formula, space group, case, theory, remark, result
CoPRe (111), No. 62, -, r2SCAN, -, WF 4.6 eV
Cr2Mo3O12 (chromium molybdate), No. 167, -, r²SCAN+U, -, magnetic moment 0.0 Bohr magnetons per atom
Ca2FeAlO5 (tetracalcium aluminoferrite), No. 11, -, r²SCAN+U, -, magnetic moment 0.0 Bohr magnetons per atom
BeO4SiZn, No. 146, -, r2SCAN, -, ρ_calc 3.78 g/cm^3; energy relative to the most stable decomposition products 1 meV per atom; cohesive energy Ec 5.68 eV per atom
Cu3GaNi (11-2), No. 8, slab: large, r2SCAN, -, r²SCAN ΔE_ads(H) -0.59 eV; r²SCAN adsorption energy of CH3 0.57 eV; E_ads(H) − E_ads(CH3) (r²SCAN) -1.15 eV
FeNiSb2TiZr (102), No. 24, -, r²SCAN+rVV10, -, ionisation potential from a semi-local functional 4.32 eV; electron affinity (semilocal DFT) 3.64 eV
Sr2GdTaO6 (strontium gadolinium tantalate), No. 14, -, r²SCAN+rVV10, the magnetic order is undecided, maximum local moment m_max 6.84 μ_B; net magnetization 0.57 T; ferromagnetic stabilization energy relative to the lowest competing magnetic order 0.0 meV per magnetic atom
AlO4PrSr, No. 107, -, r2SCAN, 4f moments left out, magnetic moment 0.0 Bohr magnetons per atom
Cd7Pt3, No. 44, -, r2SCAN, -, formation energy from the elements -0.3 eV per atom
C2CsO4Rb, No. 62, -, HSE06, -, calculated VBM–CBM gap 4.8 eV
half-Heusler PdSbSc, -, -, r2SCAN, -, formation energy from the elements -1.1 eV per atom
KMnW2O8, P-1, -, r2SCAN, -, formation energy from the elements -2.3 eV per atom